DFT results

* Cs<sub>2</sub>TlSb (010) (Imm2), 9.4 Å thick film: HSE06 ionization potential 2.12 eV
* CrSi2 (Fddd), (010) surface, 9.5 Å film: LDA (remark: doubtful: it includes the strain energy of another functional's geometry) surface energy 2.45 J/m²
* BaMgCu2 (R-3m): r²SCAN+SOC density of states within about 0.2 eV of the Fermi level 0.550 states/eV per atom, mean Fermi velocity 5.572 10⁵ m/s
* Y6Rh5Pd (Cmmm): PET-OMat-S (machine-learned potential) volume 20.5 Å³ per atom